Calculated properties

We ran r²SCAN + dilute-defect thermodynamics on Al vacancy in PtAl (P213) (remark: this method missed its lab check on diffusion in compounds) and found that its effective (Arrhenius) formation energy at 300 °C (stoichiometric crystal) is 1.65 eV, its effective (Arrhenius) formation energy at 300 °C (0.2 at.% excess Al) is 2.86 eV and its effective (Arrhenius) formation energy at 300 °C (0.2 at.% excess Pt) is 0.87 eV.

When the point defect Zr_Al in Al3 Zr1 (No. 139) (DO23 phase, 4-fold site with -4m2 symmetry) is calculated with RPBE + dilute-defect thermodynamics (remark: not checked against measurements), the effective (Arrhenius) formation energy at 300 °C (stoichiometric crystal) is 1.73 eV, the effective (Arrhenius) formation energy at 300 °C (0.2 at.% excess Al) is 3.58 eV and the effective (Arrhenius) formation energy at 300 °C (0.2 at.% excess Zr) is 0.30 eV.

When the point defect Ti_Si in Si2 Ti1 (No. 70) (a < b < c) is calculated with r²SCAN + dilute-defect thermodynamics (remark: not checked against measurements), the effective (Arrhenius) formation energy at 300 °C (stoichiometric crystal) is 2.35 eV, the effective (Arrhenius) formation energy at 300 °C (0.2 at.% excess Si) is 5.56 eV and the effective (Arrhenius) formation energy at 300 °C (0.2 at.% excess Ti) is 0.00 eV.

When Mo vacancy in Al8Mo3 (C2/m) (site of multiplicity 2 and symmetry 2/m, cell with β = 101°) is calculated with PBEsol + dilute-defect thermodynamics (remark: the same calculation in r2SCAN missed its lab check on diffusion in compounds), the effective (Arrhenius) formation energy at 300 °C (stoichiometric crystal) is 1.66 eV, the effective (Arrhenius) formation energy at 300 °C (0.2 at.% excess Al) is 0.32 eV and the effective (Arrhenius) formation energy at 300 °C (0.2 at.% excess Mo) is 2.89 eV.

When the point defect Yᵢ in Al2 Y1 (No. 227) (non-split, open-site interstitial, lowest E_f of those found) is calculated with r²SCAN + dilute-defect thermodynamics (remark: not checked against measurements), the effective (Arrhenius) formation energy at 300 °C (stoichiometric crystal) is 6.41 eV, the effective (Arrhenius) formation energy at 300 °C (0.2 at.% excess Al) is 7.59 eV and the effective (Arrhenius) formation energy at 300 °C (0.2 at.% excess Y) is 5.00 eV.

We ran r²SCAN + dilute-defect thermodynamics on the point defect Si_Os in Os1 Si1 (No. 221) (remark: not checked against measurements; uses lower magnetic states in which it wasn't relaxed) and found that its effective (Arrhenius) formation energy at 300 °C (stoichiometric crystal) is 2.92 eV, its effective (Arrhenius) formation energy at 300 °C (0.2 at.% excess Os) is 4.69 eV and its effective (Arrhenius) formation energy at 300 °C (0.2 at.% excess Si) is 1.14 eV.

We ran PBEsol + dilute-defect thermodynamics on the point defect La_Al in Al2 La1 (No. 227) (remark: not checked against measurements) and found that its effective (Arrhenius) formation energy at 300 °C (stoichiometric crystal) is 1.95 eV, its effective (Arrhenius) formation energy at 300 °C (0.2 at.% excess Al) is 3.43 eV and its effective (Arrhenius) formation energy at 300 °C (0.2 at.% excess La) is 0.00 eV.

We ran PBEsol + dilute-defect thermodynamics on interstitial Cu in CuAl2 (I4/mcm) (in an open site, not as a dumbbell, lowest such form found) (remark: not checked against measurements) and found that its effective (Arrhenius) formation energy at 300 °C (stoichiometric crystal) is 1.21 eV, its effective (Arrhenius) formation energy at 300 °C (0.2 at.% excess Al) is 1.67 eV and its effective (Arrhenius) formation energy at 300 °C (0.2 at.% excess Cu) is 0.76 eV.